Computed values

- LaI2F (R3m): r2SCAN+rVV10 electron effective mass m* 1.80 mₑ
- PbSc3(BO3)4 (R32): r2SCAN Fermi-level density of states g(EF) in the presence of SOC 0.12 per eV per atom
- ZrIrB4 (Pbam): r2SCAN interband ε2 at 3 eV 13, interband ε2 at 5 eV 9.5
- BaTiTeO6 (P-31c): r2SCAN m* of holes parallel to the (001) plane 3.7 mₑ, effective hole mass along the crystallographic c axis 2.9 mₑ
- Ni3PtGa4 (R3): r2SCAN B0 169 GPa
- C26H20N2O2S4 (P-1): r2SCAN+rVV10 shifted to the HSE06 gap 589 nm refractive index along an indicatrix axis inclined at 32° to b 1.70, refractive index n at 42° from [100] (λ = 589 nm) 2.71, index of refraction at 589 nm for light polarized 41° from the c-axis 3.39
- Y2ZrGa9 (P4/mmm): r2SCAN Y 4d projected DOS at the Fermi level (states/eV per Y atom) 0.36, Zr 4d projected DOS at the Fermi level (states/eV per Zr atom) 0.56, Ga 4s projected DOS at the Fermi level (states/eV per Ga atom) 0.079, Ga 4p projected DOS at the Fermi level (states/eV per Ga atom) 0.21
- Nb12Sn3Te (Pmmm): r2SCAN g(EF) 1.05 per eV per atom